First-principles data

r²SCAN run on ZrP2S6 (space group P42/m) finished: G-modulus = 15 GPa, Young's modulus = 37 GPa
r²SCAN run on Ba2BiSbO6 (space group Fm-3m) finished: G-modulus = 65 GPa, Young's modulus = 169 GPa